DFT results

crystal & space group & system & theory & remark & result \\
\hline
zincblende aluminum monophosphide & F-43m & Mn on the Al site (Mn(Al)) & r²SCAN with HSE06 band edges & such peaks were too low in GaN; this method missed its lab check on levels & emission maximum assuming radiative electron capture by a center of charge 0 1.11 eV \\
a single Hf adatom at a B step (with a triangular microfacet) of Ir(111) & - & - & transition-state theory on r²SCAN+rVV10 & this method missed its lab check on barriers; the program warned about an electronic state & rate constant k(25 °C) per path for descent of the step by hopping 0.00017 s⁻¹; rate constant k(100 °C) per path for descent of the step by hopping 0.29 s⁻¹; rate constant k(250 °C) per path for descent of the step by hopping 1400 s⁻¹; rate constant k(400 °C) per path for descent of the step by hopping 150000 s⁻¹ \\
a-InGaZnO (In:Ga:Zn = 1:3:6) & - & Ga atom (bonded to 4 O; 2.50 Å from the defect) at interstitial H (charge -1; as a hydroxyl; nearest metals Ga at 2.5 Å, Zn at 2.5 Å, In at 3.0 Å, In at 3.0 Å and Ga at 3.0 Å) & HSE06 on r²SCAN geometries & such values missed their lab check; a learned potential made the glass; it may ionize in a larger cell; metals trap two of the electrons, and in HSE06 such forms are almost never as stable as charge +1 & ⁷¹Ga quadrupole coupling constant (C_Q) -9.6 MHz \\
2H-aluminium nitride & - & Zr on the Al site complexed with an Al vacancy defect (Zr(Al)–Vac(Al)), charge 0, spin 1, about Cs symmetry, nucleus: Al with 4 N at 1.87 to 1.89 Å, 1.87 Å from the atom with the most spin, mean of 2 alike, the higher in isotropic coupling's size of 2 such & r²SCAN on HSE06 geometries & the isotropic part lacks core polarization & isotropic hyperfine parameter a for ²⁷Al -15.3 MHz; b(²⁷Al) = (A∥ − A_iso)/2 0.44 MHz \\
alpha-arsenic(III) telluride & - & Rh on the As site (Rh(As)), Wyckoff position 4i, 6-fold coordinated by Te, average bond length 2.87 Å & HSE06 hybrid DFT & this charge state isn't settled & minimum Rh–Te interatomic distance in charge state 0 2.61 Å; displacement of Rh from the lattice site in charge state 0 0.15 Å \\
TiN & Fm-3m & randomly placed B atoms on N sites, 12.0 per 100 lattice sites, or 24% of the N sites, atoms at rest, averaged over directions & r²SCAN + Kubo-Greenwood on PBEsol geometries & - & ρ_res 26.9 μΩ cm; concentration-normalised residual resistivity of the defects 2.2 μΩ cm per % of sites \\
interstitial oxygen near the interface between amorphous HfO₂ and the underlying amorphous In₃GaZn₂O₈ & - & 4.3 Å into the amorphous In3GaZn2O8 from interface 2, bonded to 2 In + 2 Zn at charge +2, bonded to 3 In + 1 Zn at charge -2, Fermi level at the VBM of amorphous In3GaZn2O8, against O2 molecules & HISS & one site in one model; includes a wider rearrangement of the stack; not converged with the cell's size; not checked against measurements & defect formation energy E_f for q = -1 3.35 eV; defect formation energy E_f for q = -2 4.64 eV \\
α-cristobalite SiO2(101) with 4.9 single silanols per nm² & - & band of the O-H stretch of weakly hydrogen-bonded OH bonded to Si (the higher in wavenumber of 2 such; one mode per cell) at the reacting site after the step O-SiMe3* + BCl3 → O-BCl2* + SiMe3Cl (earlier: SiMe3(NMe2) binds at O-H and loses NMe2 as HNMe2), 1.6 nm² cell & DFT (PBEsol) & not checked against measurements; the product may have lower forms; rough, from few k-points & per-cell infrared absorption intensity summed over x and y in the surface plane 160 km/mol \\
diamond-cubic germanium & Fd-3m & substitutional Bi complexed with substitutional Bi (Bi(Ge)–Bi(Ge)), minimum-energy configuration at every charge state & r2SCAN meta-GGA & the pair may not be bound & relaxation volume in charge state +2 with the Fermi level at the valence band maximum 36.8 Å3; relaxation volume for q = +2, EF at the CBM 51.7 Å3; formation energy shift per percent of tensile biaxial (001) strain, q = +2, at EF = EV -215 meV/%; lowest slope of formation energy vs. tensile strain among defect orientations, uniaxial stress along [110], charge +2, Fermi level at the valence band maximum -111 meV/%; maximum strain derivative of the defect formation energy over orientations, uniaxial tension along [110], charge state +2, Fermi level at the VBM -99 meV/% \\
Si(100)-2×1 surface saturated with H–Si–Si–OH dimers, all oriented the same way within a row & - & surface Si atom (bonded to O and 2 Si, and to F of the adsorbate; 0.7 Å below the adsorbate-free surface's top heavy atom) beside reacted SF4 (split into F2S (with no bond to the surface) and 2 × F (on Si)), θ = 0.85 nm⁻² & r²SCAN+rVV10 & the surface is metastable, as it has a lower form; other products may be lower & r(Si-O) 1.64 Å; smallest bonded Si–Si distance 2.39 Å; longest Si–Si bond length 2.44 Å; substrate–adsorbate bond distance d(Si–F) 1.62 Å \\
gas-phase dissociation Pt(MeCp)HMe2 → PtHMe2 + MeCp & - & - & B2GP-PLYP-D3(BJ)//ωB97X-D3(BJ) & not checked against measurements & dissociation energy at 0 K 3.64 eV \\
AlSb (F-43m) with 6.25% of the Sb atoms replaced by O (1.1×10²¹ cm⁻³) & - & neutral-dopant supercell, cell held at the pristine r2SCAN+rVV10 lattice, point symmetry 3m at the site, spin-orbit coupling omitted & HSE06 on r²SCAN geometries & not checked against measurements & energy shift on doping of the lowest component of the split valence band maximum in the majority-spin channel -0.215 eV; spectral weight (SW) of the lowest-energy majority-spin level arising from VBM splitting 9 %; doping-induced shift of the second-lowest level of the split valence band edge (majority spin) -0.081 eV; spectral weight of the next-to-lowest majority-spin level formed by the splitting of the top of the valence band 50 %; majority-spin doping shift of the third-lowest VBM split level 0.063 eV; majority-spin spectral weight of the third-lowest level of the split top of the valence band 17 % \\
wurtzite gallium mononitride & P6₃mc & Mo interstitial defect (Moᵢ), charge +2, spin 1, about Cs symmetry, nucleus: Ga with 4 N at 1.94 to 1.96 Å, 3.68 Å from the atom with the most spin, mean of 2 alike & r²SCAN on HSE06 geometries & - & ⁶⁹Ga quadrupolar coupling constant CQ 6.30 MHz; integrated spin magnetization in the atom's Voronoi volume 0.008 electrons \\
additional I atom adsorbed on the Si-terminated (111) surface of NiSi₂ carrying 6.9 preadsorbed I per nm² & - & in-plane cell area 1.15 nm² & optB88-vdW//rev-vdW-DF2 & the same calculation in rev-vdW-DF2 missed its lab check on clean surfaces & energy of adsorption (negative = exothermic) -2.05 eV; shift in adsorption energy vs. the clean surface (positive if weaker) 0.48 eV \\
cubic C & #227 & substitutional Mn impurity, N↑ − N↓ equivalent to 1 μB at q = 0 and 0 μB at q = -1 & HSE06 hybrid DFT & such energies were too low in their lab check & vertical emission energy for radiative capture of an electron by the defect in charge state 0 2.18 eV; optical ionization energy (vertical) for electron detrapping from charge -1 2.25 eV; Eem^vert (h⁺ capture, initial q = -1) 3.05 eV; vertical photoionization energy for hole emission from charge state 0 3.11 eV \\
HfO2 & Pca21 & Mg on Hf's site next to Ta on Hf's site, charge 0, spin 1/2, about C1 symmetry & DD-PBE0 on HSE06 geometries & this charge is never the stable one; the electron may be partly the host's own & net spin magnetization summed over all Hf sites -0.03 electrons; net spin magnetization summed over all Mg sites 0.00 electrons; net spin magnetization summed over all O sites 1.03 electrons; net spin magnetization summed over all Ta sites 0.00 electrons \\